DFT results

Within DFT (r2SCAN), Mg2IrSi2 in P4/mbm is found to have a heat of formation of -0.51 eV/atom.
V5GeSi2 in I4/mcm was studied in DFT (r2SCAN), where its heat of formation equals -0.53 eV/atom.